Calculated properties

Within DD-r2SCANH with spin-orbit coupling, BaIn2P2 (P21/m, No. 11) is found to have a calculated bandgap of 1.1 eV.